DFT results

DFT (PBE) gives SrNbO3 (Cmcm) (at 5 GPa) a density of states within about 0.2 eV of the Fermi level of 0.335 states/eV per atom and an enthalpy relative to the Pm-3m structure of 110.9 meV/atom.
DFT (PBEsol) predicts that BaVSe3 (P63/mmc) (spins alternating (0001) planes) has a density of states within about 0.2 eV of the Fermi level of 0.888 states/eV per atom, a largest spin moment on one atom of 0.741 μB and an energy relative to the ferromagnetic start of 32.17 meV per V atom.
DFT (PBEsol) predicts that Co3NiSi4 (R3) (-1% isotropic strain within the (0001) plane) has a density of states within about 0.2 eV of the Fermi level of 0.391 states/eV per atom, an energy relative to the unstrained cell of 2.984 meV/atom and a mean in-plane stress, positive in tension of -4.504 GPa.
r2SCAN meta-GGA gives YCu2Lu (Fm-3m) a density of states within about 0.2 eV of the Fermi level of 0.501 states/eV per atom, a mean Fermi velocity of 5.773 10⁵ m/s, a shear modulus (Hill average) of 39.49 GPa, a Young's modulus (Hill average) of 101.7 GPa, an elastic constant C11 of 132.2 GPa and an elastic constant C12 of 53.75 GPa.
PW91 gives ZrWMo2N4 (P-3m1) (+2.4% isotropic strain within the (0001) plane) a density of states within about 0.2 eV of the Fermi level of 0.424 states/eV per atom.
DFT (PBE) gives Cu2InN (Cmcm) a density of states within about 0.2 eV of the Fermi level of 0.268 states/eV per atom.
PW91 predicts that Ni4AuCuSn2 (R-3m) has a density of states within about 0.2 eV of the Fermi level of 0.558 states/eV per atom.
DFT (PBEsol) predicts that Mg2MnFeO6 (P4/mmm) has a density of states within about 0.2 eV of the Fermi level of 0.337 states/eV per atom, a spin polarisation near the Fermi level of 0.83 % and a largest spin moment on one atom of 2.605 μB.
r2SCAN meta-GGA predicts that KHg (P-1) has a density of states within about 0.2 eV of the Fermi level of 0.454 states/eV per atom.
DFT (PBE) predicts that HfTi3Si3Ge (Pm) has a density of states within about 0.2 eV of the Fermi level of 0.307 states/eV per atom.
PW91 predicts that FeNi (P4/mmm) (at the lattice parameters of FePt) has a density of states within about 0.2 eV of the Fermi level of 0.844 states/eV per atom, a mean Fermi velocity of 4.003 10⁵ m/s, a spin polarisation near the Fermi level of -59.66 % and a largest spin moment on one atom of 2.895 μB. In the lab, unstrained Fe0.5Ni0.5 (alloy, Fm-3m) shows an ordered moment of 2.54 μB (single crystal, for Fe, 300 K, disordered, neutron scattering).
DFT (PBEsol) gives AuSbAsI (R3m) a density of states within about 0.2 eV of the Fermi level of 0.615 states/eV per atom and a mean Fermi velocity of 5.806 10⁵ m/s.
DFT (PBEsol) gives a sheet of HfReS2Se2 (at the lattice parameters of MoReS2Se2) a density of states within about 0.2 eV of the Fermi level of 0.502 states/eV per atom.
DFT (PBE) predicts that a sheet of TaMoS4 (uniaxial strain of +1% in the sheet plane, transverse to the shortest primitive vector) has a density of states within about 0.2 eV of the Fermi level of 0.439 states/eV per atom, an energy relative to the unstrained cell of 1.054 meV/atom and a uniaxial stress, positive in tension of 1.149 N/m.
DFT (PBEsol) gives TaSi3C2Ge2 (Cm) a density of states within about 0.2 eV of the Fermi level of 0.254 states/eV per atom.
AM05 gives TlGaSTe (Fmmm) a density of states within about 0.2 eV of the Fermi level of 0.224 states/eV per atom.
DFT-LDA predicts that CdMgO2 (P4/nmm) has a density of states within about 0.2 eV of the Fermi level of 0.121 states/eV per atom.
r2SCAN meta-GGA predicts that B1 HfC has a density of states within about 0.2 eV of the Fermi level of 0.118 states/eV per atom.
PBE+D3(BJ) gives NbPtS4 (C2/m) (at 1.5 GPa) a density of states within about 0.2 eV of the Fermi level of 0.622 states/eV per atom.
DFT-LDA predicts that W2MoGeSi5 (Cm) (+0.75% isotropic strain within the (001) plane) (remark: doubtful) has a density of states within about 0.2 eV of the Fermi level of 0.110 states/eV per atom.
DFT (PBE) gives Li3Al2Bi2 (C2/m) (+1% biaxial strain in the (010) plane) a density of states within about 0.2 eV of the Fermi level of 0.229 states/eV per atom.
optB86b-vdW predicts that ReSSe (P-6m2) has a density of states within about 0.2 eV of the Fermi level of 1.006 states/eV per atom.
revPBE gives Co3PdGeSi3 (Pm) (at the lattice parameters of Pt3PdGeSi3) a density of states within about 0.2 eV of the Fermi level of 0.539 states/eV per atom.
DFT (PBEsol) gives Rb2WCl6 (Fm-3m) a density of states within about 0.2 eV of the Fermi level of 1.149 states/eV per atom.